compound; symmetry; functional; result
Zr₃Pd₂CuZn₃; P6̄2m; r2SCAN; "interband ε2 (0.5 eV) 73; interband ε2 (0.75 eV) 39; interband ε2 (1 eV) 29; interband ε2 (1.25 eV) 30; interband ε2 (1.5 eV) 34; interband ε2 (2 eV) 25"
Au₄GeP₁₀; R3m; r2SCAN; "interband ε2 (3 eV) 15; interband ε2 (5 eV) 12"
Nb₅Rh₄Cu; P4/mmm; r2SCAN; "interband ε2 (3 eV) 20; interband ε2 (5 eV) 14"
YPd₆Zn₅; Cmmm; r2SCAN; "interband ε2 (3 eV) 12; interband ε2 (5 eV) 6.0"